Simulation summary

Calculations on a surface Cu atom (bonded to 9 Cu, and to I of the adsorbate; level with the adsorbate-free surface's top heavy atom; one of 8 alike) beside reacted InI3 (split into In (on Cu) and 3 × I (on Cu)) on bare Cu(111) (coverage 1.14 per nm²) with r2SCAN on r2SCAN+rVV10 geometries (remark: other products may be lower) yield a Bader charge of Cu (ground state) of 0.05 e, a Bader charge of Cu (with the core hole, counting its charge) of 0.56 e and a range of the initial-state Cu 2p3/2 shifts over the like atoms (highest less lowest) of 0.14 eV.